Computed values

Within DFT-LDA, an uncharged 180° domain wall in a CuInP2S6-type monolayer of CuYP2S6 (started between two rows of mobile ions, two walls per 4 cells) (remark: not checked against measurements; the wall may be at a saddle, and functionals differ widely) is found to have a wall energy (negative if stripes are preferred) of -27.84 meV/Å, a wall width (from the steepest gradient between rows) of 5.2 Å and a peak polar displacement between the walls as a share of the uniform layer's of 1.03.